Computed values

Calculations on F at the (21-31) twin boundary in hcp Ru (one solute atom per 0.93 nm²) with r2SCAN (remark: this method missed its lab check) yield a segregation energy at the most stable site, relative to a substitutional site in bulk Ru (negative = favorable segregation) of -2.18 eV.